Computed values

Calculations on the (11-20) surface of TiNbC (R3m) (7.7 Å film) with HSE06 yield a calculated Eg of 0.00 eV.